We ran HSE06 on r2SCAN geometries on an O atom (neighbours Ga at 1.82 Å (which has 4 O), Ga at 1.88 Å (6 O), Ga at 2.07 Å (5 O); 2.54 Å from the defect) at interstitial H (charge -1; as H on metal; nearest metals Ga at 1.8 Å, In at 2.0 Å, In at 2.7 Å, In at 3.0 Å and Ga at 3.0 Å) in amorphous mixed oxide of indium, gallium and zinc in the atomic proportions 2:2:1 (remark: such values missed their lab check; a learned potential made the glass; usually not the lowest form at this charge) and found that its ¹⁷O C_Q is 5.44 MHz and its asymmetry parameter of the nuclear quadrupole interaction is 0.29.
We ran r2SCAN ΔSCF on r2SCAN+rVV10 geometries on an N atom (in C2H7NSi; bonded to 2 C and Si) of the adsorbed product of the step O-H* + O-SiH(NMe2)2* → (O)2SiH(NMe2)* + HNMe2 (earlier: SiH(NMe2)3 binds at O-H and loses NMe2 as HNMe2) on amorphous SiO2 with a surface OH density of 4.1 nm⁻² (surface coverage 0.69 nm⁻²) (remark: its lab check passed, but had no case like this; one small patch, and a learned potential made the glass; the surface is metastable, as it has a lower form; the product may have lower forms) and found that its binding energy Eb of the nitrogen 1s level with respect to the vacuum level of the surface without adsorbates (calibrated to one measured line) is 404.37 eV.